Computed values

Li₃IrIn₄ (I4/mmm), (101) surface; r²SCAN+rVV10; work function 3.53 eV
ScNbP (Pnma), (210) surface; r²SCAN; work function 3.76 eV
LaIrCu (Pnma), (101) surface; r²SCAN; work function 2.76 eV
Fe₂CoSn₃ (Cmmm), (110) surface; r²SCAN; work function 4.30 eV